Computed values

Gd$_{7}$YV$_{8}$F$_{48}$ [Fm-3m, No. 225] by r²SCAN+U => theoretical density 3.64 g/cm^3, decomposition energy ΔE$_{d}$ (compound minus competing phases) 69 meV atom⁻¹